Calculated properties

Task: estimate the r2SCAN+rVV10 result for the band of the skeletal bend at N bonded to two C and Hf (mixed with the skeletal bend at Hf bonded to N and four O; one mode per cell) at the reacting site before the step O-Hf(NEtMe)(OH)2* + H2O → O-Hf(OH)3* + HNEtMe (earlier: Hf(NEtMe)4 binds at O-H and loses NEtMe as HNEtMe, then H2O replaces the grafted group's NEtMe with OH, releasing HNEtMe (twice)) on hydroxylated α-cristobalite SiO2(101) (single silanols, 4.9 OH/nm²) (in-plane cell area of 1.6 nm²).
Answer: contribution of the assigned motion to the band 41 %

Task: estimate the r2SCAN+rVV10 result for the band of the wag of SiH2 bonded to N and O (one mode per cell) at the reacting site before the step O-SiH2(NHtBu)* + H2O → O-SiH2(OH)* + tBuNH2 (earlier: SiH2(NHtBu)2 binds at O-H and loses NHtBu as tBuNH2) on amorphous InGaZnO4 with 6.9 OH per nm² (1.2 nm² cell) (remark: one small patch, and a learned potential made the glass).
Answer: contribution of the assigned motion to the band 79 %

Task: estimate the r2SCAN+rVV10 result for the band of the Hf-Si stretch of Si bonded to three Ge and Hf (mixed with the motion of the slab's own bonds; one mode per cell) at the reacting site after the step Si-H* + HfCl4 → Si-HfCl3* + HCl on Si0.5Ge0.5(100)-(2×1), with one H on each dimer atom (1.2 nm² cell) (remark: one random arrangement of the alloy; the product may have lower forms; less sure, as it couples to atoms that were held).
Answer: contribution of the assigned motion to the band 46 %

Q: What does r2SCAN+rVV10 give for the band of the skeletal bend at Si bonded to C, two O and Si (mixed with the motion of the slab's own bonds; the 3rd highest in wavenumber of 3 such; one mode per cell) at the reacting site after the step Si-H* + SiPh(OMe)3 → Si-SiPh(OMe)2* + MeOH on (2×1)-reconstructed Si(100) surface with each dimer atom capped by a single H (in-plane cell area of 1.2 nm²) (remark: the product may have lower forms; less sure, as it couples to atoms that were held)?
A: The contribution of the assigned motion to the band is 44 %.

Q: What does r2SCAN+rVV10 give for the band of the wag of NH2 bonded to Al (mixed with the torsion of NH2 bonded to Al; 5 modes per cell) at the reacting site before the step N-H* + HfCl4 → N-HfCl3* + HCl on AlN(10-10) fully covered with Al–NH2 and N–H groups (one adsorbate per top-layer Al or N) (in-plane cell area of 0.9 nm²)?
A: The contribution of the assigned motion to the band is 65 %.

Task: estimate the r2SCAN+rVV10 result for the band of the rock of CH3 bonded to C (the highest in wavenumber of 3 such; one mode per cell) at the reacting site after the step AlMe2(OiPr) → AlMe(OiPr)* + Me* on Mo(110) with no preadsorbed species (in-plane cell area of 1.1 nm²) (remark: the product may have lower forms).
Answer: contribution of the assigned motion to the band 68 %

Task: estimate the r2SCAN+rVV10 result for the band of the torsion of CH3 bonded to N (the lower in wavenumber of 2 such; 2 modes per cell) at the reacting site after the step Ta(NMe2)5 → Ta(NMe2)4* + NMe2* on Ru(0001) with no preadsorbed species (in-plane cell area of 1.0 nm²) (remark: the product may have lower forms).
Answer: contribution of the assigned motion to the band 42 %

Task: estimate the r2SCAN+rVV10 result for the band of the Si-C stretch of CH3 bonded to Si (mixed with the symmetric Si-N stretch of NH bonded to two Si; one mode per cell) at the reacting site after the step N-H* + SiMe3Cl → N-SiMe3* + HCl on NH2/NH-terminated β-Si3N4(0001) (6.0 NH2 nm⁻², 6.0 NH nm⁻²) (in-plane cell area of 1.5 nm²) (remark: the product may have lower forms; less sure, as it couples to atoms that were held).
Answer: contribution of the assigned motion to the band 36 %

Task: estimate the r2SCAN+rVV10 result for the band of the torsion of OH bonded to Hf (mixed with the Hf-O stretch of OH bonded to Hf; motion of the slab's own bonds; 3 modes per cell) at the reacting site before the step O-H* + HfI4 → O-HfI3* + HI on HfO2(-111) (monoclinic, hydroxylated, terminal OH 2.3/nm², bridging OH 2.3/nm²) (in-plane cell area of 1.3 nm²) (remark: less sure, as it couples to atoms that were held).
Answer: contribution of the assigned motion to the band 48 %

Task: estimate the r2SCAN+rVV10 result for the band of the torsion of CH3 bonded to N (mixed with the skeletal bend at Ti bonded to three Ir and three N; 5 modes per cell) at the reacting site after the step Ti(NMe2)4 → Ti(NMe2)3* + NMe2* on bare Ir(111) (1.0 nm² cell) (remark: the product may have lower forms).
Answer: contribution of the assigned motion to the band 45 %